First-principles data

1. CaSc2SiN4 (Cmcm), v_Ca⁰, 48-atom simulation cell, with respect to the elemental phases: r2SCAN formation enthalpy 6.16 eV
2. BaCoSe2O8 (R-3): r2SCAN lattice constant a 5.035 Å, c 22.46 Å
3. half-Heusler HfIrSb (F-43m): LDA calculated largest energy gap near the Fermi level 0.896 eV, calculated energy separation between the highest filled and lowest empty states 0.896 eV
4. cesium lead bromide Cs2PbBr4 (C2/m): r2SCAN+D3(BJ) calculated Eg^dir 3.410 eV
5. Zr6CoIn2 (P-62m), Hf substituting for Zr (13-fold site), 1 in 18: optB88-vdW (remark: doubtful: it includes the strain energy of another functional's geometry) substitutional energy 0.17 eV
6. cobalt nickel boride Co2NiB (I-4), (110) slab, film thickness 11.8 Å: HISS largest on-site spin moment 2.137 μB
7. wolframite-type FeVO4 (001) (P2/c), film thickness 7.1 Å: PBEsol (remark: not the ground state) EA 5.90 eV
8. manganese iron zirconium silicide MnFeZrSi2 (I-4m2), Ti_Zr, on 1 of 5 sublattice sites: HSE06 (remark: doubtful: it includes the strain energy of another functional's geometry) substitutional energy 1.15 eV